Simulation summary

We ran r²SCAN ΔSCF on r²SCAN+rVV10 geometries on an O atom (bonded to Mo) of intact adsorbed MoOCl4 on clean (-111) face of HfO2 in the monoclinic phase (at a coverage of 0.76/nm²) (remark: its lab check passed, but had no case like this) and found that its initial-state contribution to the substrate-referenced oxygen 1s binding-energy shift is 1.83 eV.
When a surface O atom (bonded to 3 La, and to Mo of the adsorbate; 0.8 Å below the adsorbate-free surface's top heavy atom) beside intact adsorbed MoO2Cl2 on hydroxylated hexagonal La2O3(0001), with 10.0 OH per nm² (coverage 0.83 per nm²) is calculated with r²SCAN ΔSCF on r²SCAN+rVV10 geometries (remark: its lab check passed, but had no case like this; one of several forms of this termination; the surface is metastable, as it has a lower form; partly dissociated, with a bond stretched by over 18%; the substrate's O line converged slowly; a bond of the surface opens), the initial-state contribution to the substrate-referenced oxygen 1s binding-energy shift is 1.63 eV.